Calculated properties

Within derived from first-order quasi-harmonic phonons in HSE06 (with r2SCAN's k-mesh correction), HgMgTe2 (No. 160) is found to have an adiabatic-to-isothermal elastic relaxation strength at 300 K with the HSE06 hybrid functional of 4.09 parts per thousand.
Within derived from first-order quasi-harmonic phonons in HSE06 (with r2SCAN's k-mesh correction), CuInSe4Sn (No. 82) is found to have an adiabatic-to-isothermal elastic relaxation strength at 300 K with the HSE06 hybrid functional of 7.15 parts per thousand.
Within derived from first-order quasi-harmonic phonons in HSE06 (with r2SCAN's k-mesh correction), Ga2P4Sr3 (No. 15) is found to have an adiabatic-to-isothermal elastic relaxation strength at 300 K with the HSE06 hybrid functional of 13.87 parts per thousand.
Within derived from first-order quasi-harmonic phonons in HSE06 (with r2SCAN's k-mesh correction), CCaN2 (No. 166) is found to have an adiabatic-to-isothermal elastic relaxation strength at 300 K with the HSE06 hybrid functional of 9.75 parts per thousand.
Within derived from first-order quasi-harmonic phonons in HSE06 (with r2SCAN's k-mesh correction), Ga2TeS2 (I41md) is found to have an adiabatic-to-isothermal elastic relaxation strength at 300 K with the HSE06 hybrid functional of 4.24 parts per thousand.